{"compound": "Sr2V3O8(OH)", "space_group": "P21/m", "method": "hybrid DFT (HSE06)", "electronic dielectric constant": 3.64, "refraction index": 1.91, "optical anisotropy Δn": 0.080, "sub-gap reflectivity R": 0.097, "αel [Å³ per formula unit]": 21.2}